Compound & Space group & Case & Functional & Elastic shear modulus [GPa] & Young's modulus of elasticity [GPa] \\
\hline
ErRh2Si & R-3m & - & GGA-PBE & 74.7 & 194 \\
cerium iridium platinum boride (CeIrPt$_{2}$B) & P4mm & - & r²SCAN & 66.9 & 181 \\
B2 Pr1 Rh2 & Fddd & NSP calculation & GGA-PBE & 45 & 123 \\
intermetallic KBi & P2$_{1}$/c & - & r2SCAN+rVV10 & 5.9 & 15.8 \\
chromium cobalt boride (Cr$_{2}$CoB$_{2}$) & Immm & spin polarization neglected & r²SCAN & 200 & 495 \\
La$_{5}$S$_{4}$Cl & I4/m & - & r²SCAN & 35 & 91 \\
Dy3Au8In5 & Pm-3m & - & GGA-PBE & 13.7 & 39 \\
nickel beryllium silicide (NiBeSi) & Pnma & spin polarization neglected & GGA-PBE & 88 & 225 \\
GdOsB2 & Pnma & - & GGA-PBE & 122.9 & 306 \\
SrThO$_{3}$ (strontium thorate) & Pnma & - & r²SCAN & 55 & 143 \\
zirconium vanadium fluoride (ZrVF$_{6}$) & Fm$\bar{3}$m & - & r²SCAN & 36 & 94 \\
MgTh$_{2}$N$_{3}$I & P$\bar{3}$m1 & - & r2SCAN+rVV10 & 23 & 62 \\
NiB & Cmcm & - & r²SCAN & 121 & 317 \\
W$_{8}$B$_{6}$C$_{5}$ & R$\bar{3}$m & - & r²SCAN & 276.6 & 663 \\
intermetallic Lu$_{2}$MgGa$_{2}$ & P4/mbm & - & r²SCAN & 47.4 & 117 \\
gallium niobium telluride (GaNbTe) & I4/mmm & - & r²SCAN & 31 & 75 \\
cesium silver carbide (CsAgC$_{2}$) & P4$_{2}$/mmc & - & r2SCAN+rVV10 & 11 & 29 \\
RbHg2F6 & Fm-3m & - & r²SCAN & 19 & 51 \\
rhodium phosphide (Rh$_{3}$P$_{2}$) & P$\bar{4}$m2 & - & r²SCAN & 66 & 180 \\
NaAg2AlF6 & Fm-3m & - & r²SCAN & 28.7 & 76 \\
intermetallic TbAuCd & P$\bar{6}$2m & - & GGA-PBE & 25 & 67 \\
CsMgPdF5 & Cmcm & - & r2SCAN+rVV10 & 39 & 100 \\
Pd$_{2}$O$_{3}$ (dipalladium trioxide) & Cmmm & - & GGA-PBE & 48 & 131 \\
intermetallic Pr$_{3}$ScBi$_{5}$ & P6$_{3}$/mcm & - & r²SCAN & 27 & 70 \\